Calculated properties

| crystal | space group | case | method | result |
|---|---|---|---|---|
| hexagonal La₂O₃ | - | under uniaxial strain of +1% in the [11̄00] direction | DFT (r2SCAN) | energy relative to the unstrained cell 0.422 meV/atom; uniaxial stress, positive in tension 0.879 GPa |
| Ge3N4 | P31c | +1.2% uniaxial strain along [11-20] | MACE-MPA-0+D3(BJ) (machine-learned potential) | energy relative to the unstrained cell 1.181 meV/atom; uniaxial stress, positive in tension 2.514 GPa |
| CdZnSi₂As₄ | I4̄ | biaxially strained by -1% in the (100) plane | DFT (PBEsol) | energy relative to the unstrained cell 1.508 meV/atom; mean in-plane stress, positive in tension -1.087 GPa |
| Hf2S | P63/mmc | -1.5% biaxial strain in the (0001) plane | MS-B86bl | energy relative to the unstrained cell 6.683 meV/atom; mean in-plane stress, positive in tension -3.536 GPa |